Simulation summary

Calculations on a (10-10)-oriented wurtzite boron phosphide surface in P63mc, no. 186 (8.3 Å slab) with r2SCAN meta-GGA yield an EA of 4.39 eV.

With r2SCAN meta-GGA, we obtain for a (1 1 1)-oriented Fr2PdBr6 surface in Fm-3m, no. 225 (12.4 Å slab) an EA of 5.18 eV.

With HSE06 hybrid DFT, we obtain for a (11-20)-oriented Ga2Al2P3As surface in P3m1, no. 156 (3.9 Å slab) an EA of 3.52 eV.

With r2SCAN+D3(BJ), we obtain for a sheet of Hf2TiS4Se2 in C2/m (2 layers) an EA of 5.50 eV.

With HISS, we obtain for the (100) surface of Sr2Ag2NiO2Se2 in I4/mmm (7.9 Å film) (remark: doubtful) an EA of 2.79 eV.

Calculations on a 2D sheet of Ge6SnTe8 in R-3, no. 148 (1 ML) with N12 yield an EA of 4.57 eV.

Calculations on a (0 1 0)-oriented Tl2ZrSe3 surface in P21/m, no. 11 (6.0 Å slab) with r2SCAN+rVV10 yield an EA of 3.81 eV.

Calculations on a (0 1 0)-oriented AcHO2 surface in P21/m, no. 11 (12.2 Å slab) with HSE06 hybrid DFT yield an EA of 0.94 eV.

With r2SCAN meta-GGA, we obtain for a (1 0 0)-oriented Rb2NiAs2 surface in Cmcm, no. 63 (6.8 Å slab) an EA of 1.10 eV.

Calculations on a (11-20)-oriented K2CuCoH6 surface in P-3m1, no. 164 (11.1 Å slab) with DFT (PBEsol) yield an EA of 2.13 eV.

Calculations on a 2D sheet of MgSnGe2O6 in R3, no. 146 (3 layers thick) with r2SCAN+rVV10 (remark: doubtful) yield an EA of 2.98 eV.

With DFT (PBEsol), we obtain for a 2D sheet of SbTeCl (remark: doubtful) an EA of 3.94 eV.

Calculations on a sheet of Pt3TeS5 with SG4 (remark: doubtful) yield an EA of 4.01 eV.

With r2SCAN meta-GGA, we obtain for a (0 0 1)-oriented AlSiP3 surface in Pnma, no. 62 (12.1 Å slab) an EA of 4.67 eV.

With DFT-LDA, we obtain for a (1 1 0)-oriented Ca4ZnO5 surface in I4, no. 79 (10.4 Å slab) an EA of 1.62 eV.

Calculations on a (11-20)-oriented barium nitride hydride surface in P-3m1, no. 164 (9.6 Å slab) with DFT (PBEsol) yield an EA of 1.19 eV.